First-principles data

MgO, Cl interstitial migration, path: the lowest for long-range travel, charge +1 by r2SCAN meta-GGA (remark: a rival form or path lies close; not checked against measurements) → migration barrier at a hydrostatic volumetric strain of -1.5% 2.071 eV, migration barrier at a hydrostatic volumetric strain of +1.5% 2.094 eV, migration energy at -2% biaxial strain in the (001) plane for the most favorable orientation 1.802 eV, migration energy at +2% biaxial strain in the (001) plane for the most favorable orientation 1.826 eV, migration energy at -1% strain under uniaxial stress along [110], most favorable orientation 2.090 eV, migration energy at +1% strain under uniaxial stress along [110], most favorable orientation 1.999 eV